Simulation summary

amorphous GaZnO_x (Ga/Zn = 1/2), O atom (bonded to 1 Ga and 3 Zn; 2.62 Å from the defect) at interstitial H (charge -1; as H on metal; nearest metals Zn at 1.6 Å, Zn at 2.0 Å, Zn at 2.7 Å, Zn at 2.9 Å and Zn at 3.0 Å); HSE06 on r²SCAN geometries (remark: such values missed their lab check; a learned potential made the glass; usually not the lowest form at this charge; includes a lasting rearrangement of the glass); quadrupole coupling C_Q of ¹⁷O -2.56 MHz
amorphous InGaO_x (In/Ga = 3/1), O atom (of a hydroxyl; neighbours In at 2.14 Å (which has 6 O), In at 2.24 Å (6 O); H at 0.982 Å; 0.98 Å from the defect) at interstitial H (charge -1; as a hydroxyl; nearest metals In at 2.6 Å, In at 2.6 Å, In at 2.7 Å, In at 2.7 Å and In at 3.1 Å); LAK on r²SCAN geometries (remark: such values missed their lab check; a learned potential made the glass; metals trap two of the electrons, and in HSE06 such forms are almost never as stable as charge +1; includes a lasting rearrangement of the glass); quadrupole coupling C_Q of ¹⁷O 5.81 MHz; field-gradient asymmetry η 0.85